Computed values

compound & symmetry & case & functional & remark & result \\
\hline
hexagonal gallium mononitride & - & Co-for-Ga substitution, charge +2, no free-carrier scattering, averaged over directions & PBEsol (partly with r2SCAN force constants) + T-matrix and Boltzmann transport & the same calculation in r2SCAN missed its lab check on dopants that give free carriers; the defect's scattering is probably a little low; the change in the bonds probably reaches beyond the atoms calculated; from a small supercell, whose images affect the defect strongly & lattice thermal conductivity at 300 K (1e17 defects/cm³) 224 W/(m K); lattice thermal conductivity at 300 K (1e18 defects/cm³) 222 W/(m K); lattice thermal conductivity at 300 K (1e19 defects/cm³) 208 W/(m K); lattice thermal conductivity at 300 K (1e20 defects/cm³) 151 W/(m K); lattice thermal conductivity at 300 K (1e21 defects/cm³) 83.4 W/(m K) \\
bixbyite In2O3 & Ia-3 & Hg on In's site, charge 0, spin 1/2, on the In site with 6 O at a mean 2.19 Å, about C2 symmetry, nucleus: In with 6 O at 2.14 to 2.23 Å, 4.35 Å from the atom with the most spin, mean of 2 alike & HSE06 hybrid DFT & - & quadrupole coupling eQVzz/h of ¹¹⁵In -138 MHz; field-gradient asymmetry η 0.82; net spin on the atom (in its Voronoi cell) -0.002 electrons; net s spin on the atom (in its PAW sphere) -0.001 electrons; net p spin on the atom (in its PAW sphere) -0.001 electrons \\
a-InGaZnO$_{4}$ (cooling rate 3 K/ps) & - & Zn atom (bonded to 5 O; 3.79 Å from the defect) at an O vacancy (charge +2; the missing O was bonded to 2 In, 1 Ga and 1 Zn; nearest metals Zn at 2.3 Å, Ga at 2.3 Å, In at 2.4 Å, In at 2.4 Å and Zn at 3.7 Å) & r2SCAN meta-GGA & such values missed their lab check; a learned potential made the glass & quadrupole coupling C_Q of ⁶⁷Zn -34.3 MHz; field-gradient asymmetry η 0.74 \\
monoclinic HfO2 & P21/c & Nb on Hf's site next to Y on Hf's site, charge -1, spin 1/2, about C1 symmetry, nucleus: Y with 7 O at 2.17 to 2.36 Å, part of the defect, 3.3 Å from the atom with the most spin & r2SCAN on HSE06 geometries & hardly checked against measurements for such a metal; the isotropic part lacks core polarization & isotropic ⁸⁹Y hyperfine coupling a -1.25 MHz; axial ⁸⁹Y hyperfine coupling b (A∥ = a + 2b) -0.15 MHz \\
a-SiO$_{2}$ (4.1 Si-CH$_{3}$/nm²) & - & etch step (*O)2Si(CH3)2 + H2O(g) → (*O)2Si(CH3)(OH) + CH4(g) (H2O replacing CH3), at the Si that starts bonded to O at 1.64, O at 1.65, C at 1.84 and C at 1.85 Å, whose 1.85 Å bond breaks, 1.45 nm² cell & rev-vdW-DF2//r2SCAN+rVV10 & r2SCAN+rVV10 missed its lab check on barriers; may include the release of crowding strain; one patch of a glass that a learned potential made; one site of one small amorphous model & activation barrier (from the adsorbed state) 2.19 eV \\
amorphous GaZnO_x (Ga/Zn = 1/2) & - & Zn atom (with a share of the trapped electrons; neighbours O at 2.01 and 2.05 Å; nearest metal Zn at 2.43 Å; 2.66 Å from the defect) at interstitial H (charge -1; as a hydroxyl; nearest metals Ga at 2.5 Å, Zn at 2.6 Å, Ga at 2.7 Å, Zn at 2.7 Å and Zn at 2.7 Å) & r2SCAN ΔSCF & not checked against measurements; a learned potential made the glass; metals trap two of the electrons, and in HSE06 such forms are almost never as stable as charge +1; without the cell's charged background, about 0.2 eV higher per unit of positive charge & core-level Zn 2p binding-energy shift (relative to its element's mean in the defect-free film) -0.20 eV \\
first transition state in the aqueous cleavage of the Ge-Ge bond of GeH2-Ge on an edge of a ten-atom cage cut from germanium and capped with H, as on a (100) face (a cluster model of germanium) by OH⁻ & - & 3 further explicit waters, etchant at 1 mol/L, direct path with no adduct; at this point: Ge-O forms, Ge-Ge breaks and H transfer & ωB97M-V/SMD//B3LYP-D4 & - & Ge-Ge Wiberg bond order (bond to the leaving group) 0.58; intrinsic atomic orbital charge on the central Ge 0.47 e; intrinsic atomic orbital charge on the leaving Ge -0.20 e; Ge-O Wiberg bond order (forming bond) 0.40 \\
adsorbate-free Co(0001) surface & - & ordered monolayer of the amine C10H6F17N (R-NH2 → RNH2*, R = 1H,1H,2H,2H-perfluorodecyl) & r2SCAN+rVV10 on rev-vdW-DF2 geometries & not checked against measurements; a small difference, which magnifies errors & reaction energy per added molecule (on going from 2.72 to 3.17 per nm², negative if favourable) -2.4 eV; reaction energy per added molecule (on going from 3.17 to 3.81 per nm², negative if favourable) -1.6 eV \\
gas-phase oxidative addition Cu(hfac) + SiH2Cl2 → Cu(SiH2Cl)(hfac)Cl & - & hfac: hexafluoroacetylacetonate & transition-state theory with Eckart tunneling on PW6B95-D3(BJ)//ωB97X-D3(BJ) & the same calculation in ωB97M-V missed its lab check on rates; needs a change of spin, so may be far slower; may be far slower at low pressure; a path in another spin may be far faster & log10 of the rate constant in cm³ molecule⁻¹ s⁻¹ (100 °C, triplet path, high-pressure limit) -38.4; log10 of the rate constant in cm³ molecule⁻¹ s⁻¹ (200 °C, triplet path, high-pressure limit) -33.3; log10 of the rate constant in cm³ molecule⁻¹ s⁻¹ (300 °C, triplet path, high-pressure limit) -29.9; log10 of the rate constant in cm³ molecule⁻¹ s⁻¹ (400 °C, triplet path, high-pressure limit) -27.6 \\
4H-carborundum & - & complex formed by a Mg-for-Si substitution and an O-for-C substitution, 4H polytype, charge -1, spin 1/2, on the hexagonal site of C and the quasi-cubic site of Si, about Cs symmetry, nucleus: Si with 3 C at 1.84 Å, with the most spin & r2SCAN on HSE06 geometries & - & net spin on the atom (in its Voronoi cell) 0.356 electrons \\
zinc-blende cadmium(II) telluride & - & complex formed by an Ag-for-Cd substitution and a vacant Te site, charge +1, atom: Ag with 3 Te at 2.71 Å, part of the defect & HSE06 ΔSCF on r2SCAN geometries & such values missed their lab check, which had only other elements & core-level Ag 3d binding-energy shift (relative to Ag on Cd's site at charge -1) 0.85 eV \\
the aqueous equilibrium [WO4]²⁻ + C6H5NO2 ⇌ [WO3(C6H4NO2)(OH)]²⁻ & - & ligand, in any protonation state: picolinate & PBE0-D3(BJ)/SMD//B3LYP-D4 with 12 explicit outer waters & not checked against measurements, and ωB97M-V/SMD's mean absolute error on binding constants is 2.5 log units & log10 of the equilibrium constant at 25 °C 0.7 \\